Calculations on a Se-on-S substitution in pyrite-type copper disulfide (with 12.5% selenium) with r²SCAN yield a unit-cell parameter a of 5.832 Å, a mean distance between the dopant and the closest atom of 2.167 Å and a change in cell volume per atom of 2.498 %.